First-principles data

Within r2SCAN+rVV10, the reaction O-[C3H9Si]* + AlH3(NMe3) → O-AlH2(NMe3)* + [C3H9Si]H (AlH3(NMe3) = trihydrido(trimethylamine)aluminium) at a full inhibitor layer of (dimethylamino)trimethylsilane (bound by SiMe3(NMe2) + H* → SiC3H9* + C2H7N; 0.7 per nm²) on methylated a-SiO₂ (SiOCH model) with 2.8 Si-CH₃ and 1.4 OH per nm² (in-plane cell area 1.45 nm²) (remark: an unconfirmed saddle; one patch of a glass that a learned potential made; the slab may have a lower form) is found to have a reacting Si-H distance at the transition state of 1.67 Å, a reacting Al-O distance at the transition state of 1.92 Å, a reacting Si-O distance at the transition state of 1.96 Å and a reacting Al-H distance at the transition state of 1.71 Å.